Computed values

Rb2TeCl4I2 (space group I4/m)
functional: PBEsol
static permittivity: 8

AlB4N5 (space group Imm2)
functional: TASK
remark: doubtful
hole mass (harmonic mean over directions): 0.696 m_e

Hf2Pd3Ag (space group P4mm), +0.5% uniaxial strain along [001]
functional: MS2
computed band gap: 0.0 eV

Al3PAs2 (space group Imm2), -1.5% biaxial strain in the (001) plane
functional: PET-OMat-S (machine-learned potential)
mean lattice thermal conductivity at 300 K: 45.29 W/(m K)
mean lattice thermal conductivity at 300 K with a single isotope of each element: 45.29 W/(m K)

orthorhombic Au$_{3}$SnBiSb (gold tin bismuth antimonide) (space group Cmcm)
functional: PBEsol
volume: 23 Å³ per atom

triclinic ordered LiIn$_{0.5}$Al$_{0.5}$Se$_{0.5}$S$_{1.5}$ (space group P1), +1.6% biaxial strain in the (001) plane, other dimensions held
functional: BEEF-vdW
computed smallest direct gap: 2.564 eV

monoclinic ordered Zn$_{0.25}$Mg$_{0.75}$Se$_{0.25}$Te$_{0.5}$S$_{0.25}$ (space group Pm)
functional: TASK
hole mass (harmonic mean over directions): 0.638 m_e

tetragonal CaGeP$_{2}$ (space group I$\bar{4}$2d)
functional: GLLB-SC
computed band gap: 1.7 eV

tetragonal TiNbGa$_{2}$As$_{2}$ (titanium niobium gallium arsenide) (space group P4mm)
functional: SevenNet-0 (machine-learned potential)
lowest optical phonon at the zone centre (negative if imaginary): 76.95 cm⁻¹

Lu4SiGe3S4 (space group I-42m)
functional: r2SCAN+SOC
energy of formation: -1.4 eV per atom

LaFe2C2 (space group I4/mmm), +4.5% biaxial strain in the (001) plane, other dimensions held
functional: r2SCAN
lowest optical phonon at the zone centre (negative if imaginary): 77.85 cm⁻¹

rhombohedral Ca$_{3}$AtI$_{5}$ (space group R3)
functional: rVV10
hole mass (harmonic mean over directions): 0.593 m_e
shear modulus (Hill average): 8.28 GPa
Young's modulus (Hill average): 21.22 GPa
highest zone-centre vibration of the computed cell: 199.9 cm⁻¹
energy of mixing from CaAt2 and CaI2 in the P-3m1 structure: 0.828 meV/atom
Poisson's ratio (Hill average): 0.281